According to DFT-HSE06, an osmium-for-zirconium substitution in monoclinic ZrO₂ (P2₁/c) (lowest formation energy configuration for each q) (remark: not checked against measurements) has a relaxation volume (charge 0) of -1.5 Å³.